r²SCAN+rVV10 run on tetragonal TiAlN2(001) [rock salt (100)] deposited on hexagonal Si3N4(10-10) finished: shortest distance across = 1.67 Å, interface dipole = -1.77 eV
r²SCAN+rVV10 run on cubic YSe(100) deposited on tetragonal BaWO4(001) finished: shortest distance across = 2.37 Å, interface dipole = 0.45 eV